First-principles data

Q: What does r²SCAN give for the Cl_Si substitutional defect at the Σ11 (113) symmetric [1-10]-tilt grain boundary in fluorite CoSi2 (substitutional at the most compressed Si site, one solute per 0.94 nm²) (remark: not checked against measurements; may not be fully relaxed)?
A: The energy of the segregated solute minus that of the solute on a substitutional site in bulk CoSi2 is -0.28 eV.